Crystal; Space group; Method; Result; measured
RbLa2CuS6; C2/c; r²SCAN+rVV10; "crystallographic density Dx 4.09 g/cm^3; decomposition energy (negative if stable) 8 meV/atom; E_coh 4.79 eV/atom"; -
hexagonal RbBa3N; P63/mmc, #194; r²SCAN+rVV10; "crystallographic density Dx 3.17 g/cm^3; E_coh 2.78 eV/atom; D(EF) 0.77 per eV per atom"; -
manganotantalite (manganese tantalate); -; r²SCAN+U; "crystallographic density Dx 8.00 g/cm^3; decomposition energy (negative if stable) -46 meV/atom"; density = 8.003 g/cm³ (manganotantalite, given as specific gravity)
tetragonal magnesium metavanadate; I4/mmm, #139; r²SCAN; "crystallographic density Dx 1.49 g/cm^3; E_coh 5.74 eV/atom"; -
Li3AgS2; R-3c; PBE; "crystallographic density Dx 3.06 g/cm^3; decomposition energy (negative if stable) 90 meV/atom; E_coh 3.20 eV/atom"; -
monoclinic sodium nickel oxide; P2/c, #13; r²SCAN+U; "crystallographic density Dx 4.81 g/cm^3; decomposition energy (negative if stable) 13 meV/atom"; NaNiO2 (monoclinic low-temperature form, C2/m): density = 4.72 g/cm³
orthorhombic Cs2AgAs; Cmcm, #63; PBE; "crystallographic density Dx 4.85 g/cm^3; decomposition energy (negative if stable) -39 meV/atom; E_coh 2.10 eV/atom"; -
KMn2CuAs2; I4/mmm; r²SCAN; "crystallographic density Dx 4.36 g/cm^3; decomposition energy (negative if stable) 84 meV/atom; E_coh 3.26 eV/atom"; -
monoclinic K4Ni3O7; C2, #5; r²SCAN+U; crystallographic density Dx 3.21 g/cm^3; -
cubic RbMnN2; Fd-3m, #227; PBE; "crystallographic density Dx 4.32 g/cm^3; decomposition energy (negative if stable) -114 meV/atom; E_coh 4.11 eV/atom; D(EF) 0.46 per eV per atom"; -
tetragonal NdMnNiGe2; P42/mmc, #131; r²SCAN; "crystallographic density Dx 7.55 g/cm^3; decomposition energy (negative if stable) 19 meV/atom; D(EF) 0.43 per eV per atom"; -
orthorhombic lithium thiogallate; Pna21, #33; r²SCAN; "crystallographic density Dx 2.91 g/cm^3; decomposition energy (negative if stable) -103 meV/atom; E_coh 3.77 eV/atom"; density = 2.94 g/cm³ (calculated X-ray density)